First-principles data

P6$_{3}$/mmc Ti$_{2}$GaC(0001)/F$\bar{4}$3m BeS(100) interface by r2SCAN+rVV10 => shortest distance across 2.29 Å, interface dipole -1.15 eV
Fm$\bar{3}$m CoSi$_{2}$(111)/Cmc2$_{1}$ Si$_{2}$N$_{2}$O(010) interface by r2SCAN+rVV10 => shortest distance across 1.75 Å, interface dipole 0.124 eV
I4/mmm Y$_{2}$BiO$_{2}$(001)/P4$_{2}$/mnm SnO$_{2}$(100) interface by r2SCAN+rVV10 => shortest distance across 2.27 Å, interface dipole -1.57 eV
Fm-3m NaBr(100) on Fd-3m ZnGa2O4(100) by r2SCAN+rVV10 => shortest distance across 2.18 Å
Fm-3m Co2FeAl(111) on P63/mmc BN(0001) by r2SCAN+rVV10 => shortest distance across 2.19 Å, interface dipole 1.01 eV
P63/mmc Tm(0001) on P-31m Li2ZrF6(10-11), fit 2 by r2SCAN+rVV10 => shortest distance across 2.17 Å, interface dipole -0.480 eV
P6$_{3}$/mmc MnAs(10$\bar{1}$0)/Pm$\bar{3}$m SrTiO$_{3}$(110) interface by r2SCAN+rVV10 => shortest distance across 1.88 Å, interface dipole 0.929 eV
I4$_{1}$/amd Mo$_{2}$N(100)/Pnma SrHfO$_{3}$(010) interface, fit 3 by r2SCAN+rVV10 => shortest distance across 2.17 Å, interface dipole 1.03 eV
Fm$\bar{3}$m TaN(100)/F$\bar{4}$3m TaRuSb(100) interface by r2SCAN+rVV10 => shortest distance across 2.05 Å, interface dipole -0.892 eV
Fm$\bar{3}$m Al(110)/R$\bar{3}$ Zn$_{2}$SiO$_{4}$(21$\bar{3}$1) interface by r2SCAN+rVV10 => shortest distance across 1.75 Å, interface dipole -0.131 eV
P6$_{3}$/mmc Ti(0001)/P4/nmm NaMgAs(001) interface by r2SCAN+rVV10 => shortest distance across 2.84 Å, interface dipole 3.02 eV
Fm$\bar{3}$m LaS(100)/F$\bar{4}$3m ZnS(110) interface by r2SCAN+rVV10 => shortest distance across 2.77 Å, interface dipole -2.00 eV
Fm$\bar{3}$m Pt(110)/Pnma MoO$_{3}$(100) interface by r2SCAN+rVV10 => shortest distance across 1.99 Å, interface dipole -1.18 eV
R$\bar{3}$m Sb(01$\bar{1}$5)/Fm$\bar{3}$m SrS(100) interface by r2SCAN+rVV10 => shortest distance across 3.37 Å, interface dipole 0.313 eV
P2$_{1}$/m Ta$_{2}$Se$_{3}$(10$\bar{1}$)/P$\bar{3}$m1 La$_{2}$O$_{3}$(0001) interface by r2SCAN+rVV10 => shortest distance across 1.97 Å, interface dipole 1.01 eV
Pm$\bar{3}$m TaIr$_{3}$(100)/F$\bar{4}$3m ZnTe(100) interface by r2SCAN+rVV10 => shortest distance across 2.51 Å, interface dipole -0.825 eV
Im$\bar{3}$m Fe(110)/P6$_{3}$/mmc BN(0001) interface by r2SCAN+rVV10 => shortest distance across 2.15 Å, interface dipole 1.16 eV
Fm$\bar{3}$m LiBr(100)/Cmc2$_{1}$ Bi$_{2}$SiO$_{5}$(100) interface by r2SCAN+rVV10 => shortest distance across 1.94 Å, interface dipole -0.274 eV
Pm$\bar{3}$m SmRh(110)/F$\bar{4}$3m BAs(110) interface by r2SCAN+rVV10 => shortest distance across 2.31 Å, interface dipole -1.16 eV
Immm V3B4(001) on Fm-3m CdF2(110) by r2SCAN+rVV10 => shortest distance across 1.87 Å, interface dipole 0.0918 eV
P6$_{3}$/mmc Mg(0001)/Fm$\bar{3}$m KI(100) interface by r2SCAN+rVV10 => shortest distance across 3.19 Å, interface dipole 0.825 eV
P6$_{3}$/mmc Nb$_{2}$AlC(0001)/R$\bar{3}$ ZnSnF$_{6}$(01$\bar{1}$2) interface by r2SCAN+rVV10 => shortest distance across 2.07 Å, interface dipole -1.13 eV
Fm-3m Pt(111) on R-3 ZnPdF6(01-12) by r2SCAN+rVV10 => shortest distance across 2.12 Å, interface dipole -2.06 eV
Cmcm LaRh(010)/Fm$\bar{3}$m CaF$_{2}$(111) interface by r2SCAN+rVV10 => shortest distance across 2.63 Å, interface dipole 0.652 eV